GeSiO4 (010) surface (space group No. 65), 9.2-Å-thick slab; PBE0@PBE; calculated minimum vertical band gap 4.705 eV
WSeTe (space group No. 164), nanosheet, 2-layer-thick film; HSE06@PBE; calculated minimum vertical band gap 2.062 eV